Simulation summary

## CH3F on Rh(111)
detailed balance with unit sticking on optB88-vdW//rev-vdW-DF2 results
remark: the same calculation in rev-vdW-DF2 missed its lab check on binding energies
log10(kd/s⁻¹) for desorption at 200 °C: 11.6
log10(kd/s⁻¹) for desorption at 300 °C: 11.9
log10(kd/s⁻¹) for desorption at 400 °C: 12.2

## gas-phase reaction SiMeCl3 + HF → SiFCl3 + CH4
transition-state theory on PBE0-D3(BJ) results
remark: not checked against measurements; the barrier from the reactants' complex may be much higher
decadic logarithm of the rate per molecule (s⁻¹) at T = 200 °C with 100 Pa of the co-reactant: -15.5
decadic logarithm of the rate per molecule (s⁻¹) at T = 300 °C with 100 Pa of the co-reactant: -12.3
decadic logarithm of the rate per molecule (s⁻¹) at T = 400 °C with 100 Pa of the co-reactant: -10.1